crystal & case & method & remark & core-level Si 2p3/2 binding energy (from the vacuum level of the adsorbate-free surface, calibrated to one measured line) [eV] & core-level Si 2p3/2 binding-energy shift (relative to the substrate's own line) [eV] & initial-state part of the Si 2p3/2 shift (relative to the substrate's own line) [eV] & final-state (screening) part of the Si 2p3/2 shift (relative to the substrate's own line) [eV] \\
\hline
bare Si(100), with buckled dimers (p(2×2)) & surface Si atom (bonded to 3 Si, and to N of the adsorbate; 0.2 Å below the adsorbate-free surface's top heavy atom) beside reacted SiH3(NEt2) (split into SiH3 (on Si) and C4H10N (on Si)), coverage 0.85 per nm² & r2SCAN ΔSCF on r2SCAN+rVV10 geometries & its lab check passed, but had no case like this; other products may be lower & 104.85 & 0.61 & 0.33 & 0.28 \\